{"compound": "second transition state in the aqueous oxidation of the Si-H bond of SiH2F-H by H2O2", "system": "3 further explicit waters, etchant at 1 mol/L, multistep oxidation; at this point: 2 H transfers", "method": "B3LYP-D4/C-PCM", "distance between the central Si and the leaving H [angstrom]": 1.491, "absolute value of the imaginary frequency [cm^-1]": 478}
{"compound": "Pd5In3", "space_group": "Pbam", "system": "r2SCAN structure, axes c < a < b", "method": "LAK + Boltzmann transport with a constant mean free path", "remark": "the same calculation in r2SCAN missed its lab check; the mean Hall coefficient's sign depends on the scattering that is assumed", "low-field Hall coefficient R0 for H ∥ a at T = 295 K [×10⁻¹⁰ m³/C]": -1.53, "ordinary Hall coefficient for B ∥ b and ωcτ ≪ 1 at 295 K (RH < 0 for electrons) [×10⁻¹⁰ m³/C]": -3.77, "ordinary part of the weak-field Hall coefficient at 295 K for H//c (RH < 0 if electron-like) [×10⁻¹⁰ m³/C]": -0.487, "ordinary Hall coefficient R0 in the weak-field limit at 295 K, averaged over directions (negative for electron-like carriers) [×10⁻¹⁰ m³/C]": -1.93}
{"compound": "N-transfer step from adsorbed NH₂N to the Rh(211) surface, NH₂N* → NH₂* + N*", "method": "rev-vdW-DF2", "remark": "not checked against measurements", "energy of reaction with all species adsorbed separately [eV]": -1.66}
{"compound": "gaseous NbOCl2", "system": "name: dichlorooxoniobium", "method": "ωB97X-D3(BJ)", "q_Hirshfeld(Nb) [e]": 0.79, "q_Hirshfeld(O) [e]": -0.37, "Hirshfeld partial charge on each chlorine atom [e]": -0.21, "Hirshfeld Nα − Nβ for the Nb atom": 0.97, "Hirshfeld Nα − Nβ for the O atom": -0.01, "Hirshfeld spin population on each Cl atom": 0.02}
{"compound": "amorphous In-Zn oxide (In:Zn = 1:3)", "system": "O atom (neighbours In at 2.16 Å (which has 6 O), In at 2.16 Å (6 O), In at 2.18 Å (5 O), In at 2.32 Å (6 O)), defect-free, quenched sample 1, 1 eV broadening, energy scale calibrated to ZnO's measured peak", "method": "r2SCAN with half a core hole", "remark": "such values missed their lab check; a learned potential made the glass", "oxygen K-edge XAS onset (0.25 Mb cross-section threshold) [eV]": 531.32, "centroid energy of the O K-edge absorption spectrum between 528 and 548 eV [eV]": 538.32, "O K-edge XAS peak position (1st of 2 peaks) [eV]": 534.1, "O K-edge XAS peak position (peak 2 of 2) [eV]": 537.3}
{"compound": "gas-phase reaction ReCp(CO)2(SMe2) → ReCp(CO)(SMe2) + CO", "method": "a collision-limit estimate on ωB97M(2)//PBE0-D3(BJ)", "remark": "not checked against measurements", "common logarithm of an upper bound on the high-pressure-limit rate constant in s⁻¹ at 200 °C": -12.0, "common logarithm of an upper bound on the high-pressure-limit rate constant in s⁻¹ at 300 °C": -6.7, "common logarithm of an upper bound on the high-pressure-limit rate constant in s⁻¹ at 400 °C": -3.0}
{"compound": "a single Nb adatom on two layers of pseudomorphic Nb on W(110)", "method": "r2SCAN+rVV10", "remark": "this method missed its lab check on metal adatoms; functionals disagree on its spin; the added element's arrangement is assumed", "energy change on adsorbing an isolated atom on the surface (negative if bound) [eV]": -4.875}
{"compound": "Al8Mo3", "space_group": "C2/m", "system": "antisite disorder, long-range order parameter 0.75, where 1 is ordered and 0 random", "method": "r2SCAN on PBEsol geometries", "remark": "a cell changed shape, which a film might not allow", "electronic density of states at the Fermi energy, N(EF) [states/(eV atom)]": 0.33, "total energy per atom referenced to the perfect lattice [eV/atom]": 0.156}
{"compound": "bare Cu(111)", "system": "reaction Hf(NMe2)4 → Hf(NMe2)3* + NMe2* (Hf(NMe2)4 = tetrakis(dimethylamido)hafnium) at a full inhibitor layer of benzotriazole (bound by benzotriazole → C6H4N3* + ½ H2; 4.7 per nm²), less one molecule per cell,, 1.48 nm² cell, gas at 10 Pa", "method": "transition-state theory on r2SCAN+rVV10", "remark": "not checked against measurements; from a constrained structure, not a true saddle; the inhibitors move aside, over an unknown barrier; with estimated vibrations", "log10 of the pre-exponential factor for the reaction from the adsorbed state in s⁻¹ at 250 °C": 9.9, "log10 of the rate constant from the adsorbed state in s⁻¹ at 250 °C": -18.7}
{"compound": "wurtzite-structure AlN with 8.33% of its cation sites occupied by Nd", "system": "stress-free, one quasi-random Al44Nd4N48 cell, lowest unconstrained path found for polarization reversal in 48 formula units", "method": "HSE06 on r2SCAN+rVV10 geometries", "remark": "not checked against measurements", "polarisation switching barrier [meV per formula unit]": 60.3}
{"compound": "bare TiN(100) surface", "system": "reaction ZnEt2 → C4H9Zn* + H* (by C-H scission, on the surface's metal atoms; ZnEt2 = diethylzinc), 1.16 nm² cell", "method": "r2SCAN+rVV10", "dTS(C–H) of the bond cleaved in the reaction [angstrom]": 1.79, "lower bound for the imaginary normal-mode frequency of the first-order saddle point [cm^-1]": 850, "ZPE(TS) − ZPE(separated reactants) [eV]": -0.17}
{"compound": "the Si adatom on Si/Ti-terminated FeB-type TiSi(010)", "system": "ideal cut", "method": "RPBE + transition-state theory with r2SCAN vibrations", "remark": "the same calculation in r2SCAN missed its lab check on pure metals' adatoms; this ideal face wouldn't be stable in equilibrium", "log10 D_defect (cm²/s) at 300 °C, ∥ [001]": -16.0}
{"compound": "bare (0001)-oriented ruthenium surface", "system": "C atom (bonded to 2 H and 2 C; one of 2 alike) of intact adsorbed (benzene)(1,3-cyclohexadiene)ruthenium, coverage 0.99 per nm²", "method": "r2SCAN on r2SCAN+rVV10 geometries", "remark": "partly dissociated, with a bond stretched by over 18%; at best metastable, as a reacted form is lower", "ground-state Bader charge of C [e]": 0.06, "highest minus lowest initial-state C 1s core-level shift (CLS) among like atoms [eV]": 0.08}
{"compound": "NH3 adsorbed on Mo(110) precovered with 8.9 Cl per nm²", "system": "1.12 nm² cell", "method": "RPBE//rev-vdW-DF2", "remark": "the same calculation in rev-vdW-DF2 missed its lab check on clean surfaces; the layer rearranges into a higher form than its reference, and a lower one may exist", "chemisorption or physisorption energy (negative if bound) [eV]": 0.34, "shift in adsorption energy vs. the clean surface (positive if weaker) [eV]": 1.00}
{"compound": "gas-phase oxidative addition of HI to PtCl₂(CO)₂ to form PtHCl₂I(CO)₂", "method": "PW6B95-D3(BJ)//ωB97X-D3(BJ)", "remark": "the same calculation in ωB97M-V missed its lab check on activation energies", "ΔH‡(298 K) relative to separated reactants on the singlet surface [kJ mol⁻¹]": 115.7}
{"compound": "S-decorated O vacancy near the interface of amorphous Al₂O₃ on amorphous InGaZn₄O₇", "system": "0.2 Å into the amorphous Al2O3 from interface 1", "method": "HSE06", "remark": "one site in one model; shallow levels aren't counted; includes a wider rearrangement of the stack", "stable charge state at the VBM of amorphous InGaZn₄O₇ [e]": 4, "equilibrium charge state at EF = EC in a-InGaZn₄O₇ [e]": 0.00}